the reaction AlH(CH3)2* → Al(CH3)2* + H* on Al-terminated γ-TiAl(110) precovered with 3.7 CH3CH(CH3)O per nm², 1.37 nm² cell
functional: harmonic transition-state theory on optB88-vdW//rev-vdW-DF2
remark: the same calculation in rev-vdW-DF2 missed its lab check on clean surfaces' barriers; the layer rearranges into a higher form than its reference, and a lower one may exist; the search may have missed a lower arrangement of the layer; the barrier may be far too high, as the top wasn't joined to the reactant; no saddle, as the path falls straight to the products; further bonds break past the saddle
log10 of the reverse rate constant in s⁻¹ at 300 °C, per site at unit coverages: -0.4

reaction Ru(CH2CHCHCH2)(PhEt)* → Ru(CH2CHCHCH)(PhEt)* + H* on Ru(10-11), PhEt: ethylbenzene
functional: harmonic transition-state theory on rev-vdW-DF2
remark: this method missed its lab check on barriers
log10 of the reverse rate constant in s⁻¹ at 300 °C, per site at unit coverages: 9.7

OH* → H* + O* on mixed Ni/Si-terminated NiSi(111), O-precovered at 13.0 per nm², slab cell with a surface area of 1.16 nm²
functional: harmonic transition-state theory on r²SCAN+rVV10//rev-vdW-DF2
remark: the same calculation in rev-vdW-DF2 missed its lab check on clean surfaces' barriers; the surface itself rearranges; the layer rearranges into a lower form than its reference; an adsorbed state may be short-lived; the layer has a lower arrangement that the search missed; may include a further rebuilding of the surface; may be too fast, as any rise to the separated fragments isn't counted
log10 of the reverse rate constant in s⁻¹ at 300 °C, per site at unit coverages: 3.5

reaction AlH(CH$_3$)$_2$* → AlH(CH$_3$)* + CH$_3$* on Al-terminated θ-CuAl$_2$(001) precovered with 2.2 hfac per nm², 1.83 nm² cell, hfac: hexafluoroacetylacetonate
functional: harmonic transition-state theory on RPBE//rev-vdW-DF2
remark: the layer rearranges into a lower form than its reference; the surface itself rearranges; counts from the reactant's rearranged layer; the search may have missed a lower arrangement of the layer
log10 of the reverse rate constant in s⁻¹ at 300 °C, per site at unit coverages: 3.8

dissociation of adsorbed N$_2$O into adsorbed NO and N on Mo(110) with 1.7 preadsorbed ethylbenzene molecules per nm², 1.75 nm² cell, PhEt: ethylbenzene
functional: harmonic transition-state theory on optB88-vdW//rev-vdW-DF2
remark: the same calculation in rev-vdW-DF2 missed its lab check on clean surfaces' barriers; the search may have missed a lower arrangement of the layer
log10 of the reverse rate constant in s⁻¹ at 300 °C, per site at unit coverages: -10.2
log10 of the reactive sticking coefficient at 300 °C, neglecting site blocking by the layer: 0.0

Cl elimination from adsorbed SiCl$_4$ to adsorbed SiCl$_3$ on Si-terminated IrSi(011) (lattice axes b < a < c) carrying 10.2 P/nm², slab cell with a surface area of 1.57 nm²
functional: harmonic transition-state theory on r²SCAN+rVV10//rev-vdW-DF2
remark: the same calculation in rev-vdW-DF2 missed its lab check on clean surfaces' barriers; the surface itself rearranges; the layer rearranges into a higher form than its reference, and a lower one may exist; an adsorbed state may be short-lived; DFT didn't follow the whole path
log10 of the reverse rate constant in s⁻¹ at 300 °C, per site at unit coverages: 8.0

transfer of one hydrogen atom from adsorbed Mo(NH$_3$)I$_4$ to the Mo/N-terminated β-Mo$_2$N(001) surface to leave adsorbed Mo(NH$_2$)I$_4$
functional: harmonic transition-state theory on rev-vdW-DF2
remark: this method missed its lab check on barriers; close to its periodic image, so may depend on the cell's size; only an estimate, as no saddle converged; a reactant or product has no intact minimum
log10 of the reverse rate constant in s⁻¹ at 300 °C, per site at unit coverages: -2.6

reaction Rh(EtCp)(CO)2* → Rh(CO)2* + (EtCp)* on Rh(111)
functional: harmonic transition-state theory on rev-vdW-DF2
remark: this method missed its lab check on barriers; a ligand is bound by another atom than usual; it probably has a faster way to split; DFT didn't follow the whole path
log10 of the reverse rate constant in s⁻¹ at 300 °C, per site at unit coverages: 4.5

the reaction SiH3Cl* → SiH2Cl* + H* on Si-terminated tetragonal WSi2(112) precovered with 8.0 Cl per nm², 1.24 nm² cell
functional: harmonic transition-state theory on r²SCAN+rVV10//rev-vdW-DF2
remark: the same calculation in rev-vdW-DF2 missed its lab check on clean surfaces' barriers; the surface itself rearranges; the layer rearranges into a lower form than its reference; the layer rearranges into a higher form than its reference, and a lower one may exist; the layer has a lower arrangement that the search missed; may include a further rebuilding of the surface
log10 of the reverse rate constant in s⁻¹ at 300 °C, per site at unit coverages: -0.7

the reaction Ti(N(CH3)2)3(Cp)* → Ti(cyclo[CCHCHCHCH])(N(CH3)2)3* + H* on Si-terminated C54-TiSi2(111)
functional: harmonic transition-state theory on RPBE//rev-vdW-DF2
remark: the surface itself rearranges
log10 of the reverse rate constant in s⁻¹ at 300 °C, per site at unit coverages: 5.1

decomposition of Si$_3$H$_8$* to SiH$_3$SiH$_2$* + SiH$_3$* on CH$_2$CHCH$_2$-covered Co/Si-terminated CoSi(100) at 3.4 CH$_2$CHCH$_2$/nm², slab cell with a surface area of 1.17 nm²
functional: harmonic transition-state theory on r²SCAN+rVV10//rev-vdW-DF2
remark: the same calculation in rev-vdW-DF2 missed its lab check on clean surfaces' barriers; the layer rearranges into a higher form than its reference, and a lower one may exist; the barrier may be far too high, as the path may not begin at the reactant's lowest pose; a lower path, on which other bonds change too, may exist; the slab's lower magnetic state isn't used
log10 of the reverse rate constant in s⁻¹ at 300 °C, per site at unit coverages: -17.0

the reaction Ru(chd)(CO)* → Ru(chd)* + CO* on Ru/Si-terminated CsCl-type RuSi(110) precovered with 14.4 Si per nm², 0.97 nm² cell, chd: 1,3-cyclohexadiene
functional: harmonic transition-state theory on r²SCAN+rVV10//rev-vdW-DF2
remark: the same calculation in rev-vdW-DF2 missed its lab check on clean surfaces' barriers; the surface itself rearranges; an adsorbed state may be short-lived; the saddle has no imaginary mode on a rigid slab
log10 of the reverse rate constant in s⁻¹ at 300 °C, per site at unit coverages: 4.9

reaction Hf(cyclo[CCHCHCHCH])(N(CH3)2)3* → Hf(N(CH3)2)3* + cyclo[CCHCHCHCH]* on Hf/N-terminated HfN(100)
functional: harmonic transition-state theory on r²SCAN+rVV10//rev-vdW-DF2
remark: the same calculation in rev-vdW-DF2 missed its lab check on barriers; no saddle was found on the path
log10 of the reverse rate constant in s⁻¹ at 300 °C, per site at unit coverages: 12.6

SiH$_2$Cl$_2$* scission to SiH$_2$Cl* + Cl* over Ni-terminated δ-phase Ni$_2$Si (100) (lattice axes b < a < c) carrying 5.7 preadsorbed CO per nm², slab cell with a surface area of 1.05 nm²
functional: harmonic transition-state theory on r²SCAN+rVV10//rev-vdW-DF2
remark: the same calculation in rev-vdW-DF2 missed its lab check on clean surfaces' barriers; the layer rearranges into a higher form than its reference, and a lower one may exist; the barrier may be too high, as the path starts above the reactants' lowest state; the saddle has no imaginary mode on a rigid slab; the barrier may be too low, as DFT didn't follow the whole path
log10 of the reverse rate constant in s⁻¹ at 300 °C, per site at unit coverages: 2.0

elementary step CO$_2$* → CO* + O* on CoAl(110) (Al/Co termination) precovered with 6.6 CO nm⁻², slab cell with a surface area of 0.91 nm²
functional: harmonic transition-state theory on r²SCAN+rVV10//rev-vdW-DF2
remark: the same calculation in rev-vdW-DF2 missed its lab check on clean surfaces' barriers; the energy of spin polarization is rev-vdW-DF2's; the layer rearranges into a higher form than its reference, and a lower one may exist; the slab's lower magnetic state isn't used
log10 of the reverse rate constant in s⁻¹ at 300 °C, per site at unit coverages: -2.6

the reaction AlI3* → AlI2* + I* on Al-terminated NiAl(100)
functional: harmonic transition-state theory on rev-vdW-DF2
remark: this method missed its lab check on barriers; an adsorbate has partly split; it probably has a faster way to split
log10 of the reverse rate constant in s⁻¹ at 300 °C, per site at unit coverages: 8.2